Simulation summary

At the r2SCAN+rVV10 level, an unsupported (001) nanosheet comprising 6 cationic layers of antipolar Pbca-HfO2 (indexed using lattice parameters 10.0, 5.2 and 5.0 Å, applied biaxial strain of +1.5%, nothing adsorbed) (remark: not checked against measurements) shows a surface energy (mean of both faces, relative to the equally strained crystal) of 2.2 J/m2, an energy relative to the bulk monoclinic (P21/c) phase without strain of 661.1 meV per cation, an energy of the equally strained crystal that it was cut from relative to the bulk monoclinic (P21/c) phase without strain of 47.6 meV per cation and a magnitude of the difference between its faces' vacuum levels of 0.00 eV.

According to r2SCAN+rVV10, free-standing rs-ZnO(110) (bulk space group Fm-3m, thickness of 3 cation layers) (clean surface) (remark: not checked against measurements; unsure, as the film's gap is nearly or fully closed in r2SCAN+rVV10; it may have no barrier to the lower form; only metastable) has a surface energy (mean of both faces) of 2.2 J/m2, an energy relative to the bulk wurtzite (P63mc) phase of 1310.1 meV per cation, an energy above the lowest structure found for this film of 43 meV per cation and a magnitude of the difference between its faces' vacuum levels of 0.00 eV.